DFT results

When RuW (P-6m2) is calculated with DFT (r2SCAN) (remark: without LO-TO splitting), the highest zone-center phonon frequency is 158 cm-1.
We ran PET-OMat-S (machine-learned potential) on CoTiNbSi2 (I-4m2) (remark: without LO-TO splitting) and found that its highest zone-center phonon frequency is 545 cm-1.
When HfSb (Pm-3m) is calculated with DFT-PBEsol (remark: without LO-TO splitting), the highest zone-center phonon frequency is 135 cm-1.
When NbCuNa2O4 (P-6m2) is calculated with MACE-MPA-0 (machine-learned potential) (remark: without LO-TO splitting), the highest zone-center phonon frequency is 765 cm-1.